Simulation summary

Ca2FeSbO6 (P21/c, #14) by r2SCAN+U → magnetic moment 0.00 μ_B/atom
Rb2KBiF6 (Fm-3m), (100) surface, ending in half a plane of Rb over F, from the bulk band edges by r²SCAN → electron affinity χ -0.10 eV
inverse spinel Mg2SnO4 (Imma), Mg vacancy, site 4c at 0.25 0.25 0.25 by r2SCAN with HSE06 band edges → (-/2-) thermodynamic transition level above the valence band edge 2.71 eV, (-/2-) thermodynamic transition level below the conduction band edge 1.77 eV
Ti5NbO12 (C2/m, #12) by r2SCAN+U → formation energy -3.22 eV per atom
CsHoCdTe3 (Cmcm), Ho vacancy by r2SCAN+rVV10 with HSE06 band edges (remark: further charges may be stable) → N_unpaired (excluding 4f, q = +1) 0.00, N_unpaired (excluding 4f, q = -1) 0.00, N_unpaired (excluding 4f, q = -2) 1, N_unpaired (excluding 4f, q = -3) 0.00
HfZrO4 (Pc), Sc on Hf's site next to Sr on Hf's site, an ordered alloy by r²SCAN → association energy (energy released on pairing) for (Sc_Hf-Sr_Hf)^× formed from Sc_Hf^× + Sr_Hf^× 0.71 eV, association energy (energy released on pairing) for (Sc_Hf-Sr_Hf)′ formed from Sc_Hf′ + Sr_Hf^× 0.58 eV, association energy (energy released on pairing) for (Sc_Hf-Sr_Hf)′′′ formed from Sc_Hf′ + Sr_Hf′′ -0.24 eV
SrB4O7 (Pmn21), neutral Sr vacancy, Sr-rich by r²SCAN → ΔE_f 11.57 eV
DyNi2Ge2 (I4/mmm, #139), (101) surface, outermost layer Dy, subsurface Ni by r²SCAN → E_vac − E_F 2.61 eV